DFT results

## monoclinic HfO2, Os(Hf), charge +3, spin 1/2, about C1 symmetry, nucleus: Os with 7 O at 1.83 to 2.16 Å, part of the defect and with the most spin
r2SCAN on HSE06 geometries results
remark: transition-metal guests' couplings missed their lab check; the orbital term is left out, and may be large; the isotropic part lacks core polarization; in a test radical the isotropic part was over 25% off the all-electron value
¹⁸⁹Os anisotropic hyperfine parameter b (A∥ = a + 2b): 71.7 MHz